rock-salt AlN, (001) face, t_film = 8.1 Å by PBEsol → surface energy 1.6 J/m2
Pb2 Rh1 (I4/mcm), (101) face, t_film = 11.2 Å by PBE → work function 4.0 eV